Formula & Symmetry & System & Functional & Remark & Result \\
\hline
fluorine-passivated Si(100)-2×1 surface with a single F on every dimer atom & - & Hf atom (bonded to 3 N and 5 C, and to F of the surface) of intact adsorbed HfCp(NMe2)3, at a coverage of 0.85/nm² & HSE06 ΔSCF on r²SCAN+rVV10 geometries & its lab check passed, but had no case like this; partly dissociated, with a bond stretched by over 18%; its calibration, in a metal, may not carry over; at best metastable, as a reacted form is lower; less sure for a transition metal in a compound & Hf 4f7/2 binding energy (referenced to the vacuum level of the adsorbate-free surface, calibrated to one measured line) 21.90 eV \\
amorphous indium-zinc oxide (1:1 In:Zn) & - & Zn atom (bonded to 4 O at 1.88 to 2.14 Å), no defects, quench #5 & HSE06 on r²SCAN geometries & such values missed their lab check; a learned potential made the glass & nuclear quadrupole coupling constant C_Q of ⁶⁷Zn 26.9 MHz \\
acetic acid adsorbed on α-cristobalite SiO2(101) with 4.9 NH2 per nm² & - & adsorbed without dissociation, 0.61/nm² & r²SCAN+rVV10 & the surface is metastable, as it has a lower form & minimum H-bond length, adsorbate O-H···N (H···acceptor distance) 1.77 Å; largest change in O-H bond length on adsorption 0.041 Å; largest change in C-O bond length on adsorption -0.021 Å; largest change in C-H bond length on adsorption 0.005 Å \\
insertion reaction ScBr3 + SiF2 → Sc(SiBrF2)Br2 in the gas phase & - & - & collision-limit rate theory on r²SCAN-D4//ωB97X-D3(BJ) & the same calculation in ωB97M-V missed its lab check on rates; no saddle was found, and the real rate may be far lower; a species has a lower isomer; one step's saddle wasn't found in DFT; may be far slower at low pressure; the bond is only partly broken in the product & upper-bound log₁₀[k_∞(100 °C)/(cm³ molec⁻¹ s⁻¹)] -9.5; upper-bound log₁₀[k_∞(200 °C)/(cm³ molec⁻¹ s⁻¹)] -9.5; upper-bound log₁₀[k_∞(300 °C)/(cm³ molec⁻¹ s⁻¹)] -9.4; upper-bound log₁₀[k_∞(400 °C)/(cm³ molec⁻¹ s⁻¹)] -9.4 \\
atomic I adsorbed on Ir(111) precovered with 2.9 CH2CHCH2 per nm² & - & 1.03 nm² cell & rev-vdW-DF2 & - & Bader charge on the adsorbate (net) -0.06 e; work function shift upon adsorption 0.04 eV; highest harmonic vibrational frequency of the adsorbate 108 cm^-1 \\
Ti2AlN & P63/mmc & vacancy-mediated migration of zinc, on the Al sublattice, in a pair with one Al vacancy & optB86b-vdW on r²SCAN geometries & the same calculation in r2SCAN missed its lab check & activation energy of diffusion at a fixed vacancy concentration 0.74 eV \\
[Ni(C6H5N3)(H2O)5]^2+ + C6H5N3 <=> [Ni(C6H5N3)2(H2O)4]^2+ + H2O (aqueous) & - & ligand, in any protonation state: benzotriazole & ωB97M-V/SMD//B3LYP-D4 with no outer waters & this method missed its lab check; the method's mean absolute error on like measurements is 9.3 log units & lg K for complex formation at 25 °C 2.2; ΔG°_rxn(25 °C) -12.4 kJ/mol \\
CH3CH(CH3)O* → CH3CH(CH2)O* + H* on the Si/Ti-terminated C54-TiSi2(131) surface (lattice parameters a < b < c) & - & - & harmonic transition-state theory on RPBE//rev-vdW-DF2 & - & log10 of the forward rate constant in s⁻¹ at 200 °C -4.2; log10 of the forward rate constant in s⁻¹ at 300 °C -1.4; log10 of the forward rate constant in s⁻¹ at 400 °C 0.5; log10 of the site-normalized backward rate constant in s⁻¹ at unit coverages, 300 °C 3.6 \\